{"compound": "Rb2AuCuSe2", "space_group": "C2/m", "method": "DD-r²SCANH", "theoretical smallest direct gap [eV]": 3.175}
{"compound": "Ag2CuAl", "space_group": "Pmmm", "method": "DFT-PBEsol", "volume [Å³ per atom]": 14.9}
{"compound": "GaAlBAs3", "space_group": "P3m1", "method": "PET-OMat-S (machine-learned potential)", "shear modulus (Hill average) [GPa]": 45.81, "Young's modulus (Hill average) [GPa]": 114.3, "elastic constant C11 [GPa]": 133.1, "elastic constant C12 [GPa]": 42.24, "elastic constant C13 [GPa]": 39.15, "elastic constant C33 [GPa]": 175.3}
{"compound": "CsNa2SbS4", "space_group": "I-42m", "method": "DFT-PBEsol", "hole mass (harmonic mean over directions) [m_e]": 4.890, "shear modulus (Hill average) [GPa]": 9.07, "Young's modulus (Hill average) [GPa]": 23.80, "elastic constant C11 [GPa]": 44.18, "elastic constant C12 [GPa]": 19.69, "elastic constant C13 [GPa]": 12.51}
{"compound": "HfO2", "space_group": "Pa-3", "method": "DFT (LDA)", "highest zone-centre vibration of the computed cell [cm⁻¹]": 711.2}
{"compound": "Ti3InN2", "space_group": "P63/mmc", "method": "DFT-PBEsol", "volume [Å³ per atom]": 12.4}
{"compound": "YScHf2Ag2", "space_group": "P-1", "method": "DFT-PBEsol", "theoretical band gap [eV]": 0.00}
{"compound": "CaZn2GeSi", "space_group": "I-4m2", "method": "DFT-r2SCAN", "formation energy [eV per atom]": -0.24}
{"compound": "Mg4LaY", "space_group": "F-43m", "system": "-3% biaxial strain in the (110) plane", "method": "r²SCAN+rVV10", "density of states within about 0.2 eV of the Fermi level [states/eV per atom]": 0.882}
{"compound": "In5P4As", "space_group": "Imm2", "method": "DFT-HSE06", "theoretical smallest direct gap [eV]": 1.161}
{"compound": "HfSn2SSe5", "space_group": "P3m1", "method": "DFT-HSE06", "theoretical band gap [eV]": 1.03}
{"compound": "BaB2SiO6", "space_group": "R-3", "method": "DFT-PBEsol", "bulk modulus [GPa]": 129}
{"compound": "LiTlHfF6", "space_group": "P312", "method": "DFT (LDA)", "mean electron effective mass [electron masses]": 0.95}
{"compound": "NaAcPb2S4", "space_group": "I4/mmm", "method": "DFT-PBEsol", "hole mass (harmonic mean over directions) [m_e]": 0.134, "shear modulus (Hill average) [GPa]": 27.58, "Young's modulus (Hill average) [GPa]": 70.77, "elastic constant C11 [GPa]": 138.9, "elastic constant C12 [GPa]": 19.17, "elastic constant C13 [GPa]": 18.05}
{"compound": "Rb2BaCd2O4", "space_group": "C2/m", "method": "DFT-HSE06", "theoretical smallest direct gap [eV]": 2.734}
{"compound": "Ta5V", "space_group": "Cmmm", "system": "+1.5% biaxial strain in the (010) plane", "method": "SevenNet-l3i5 (machine-learned potential)", "volume [Å³ per atom]": 17.7}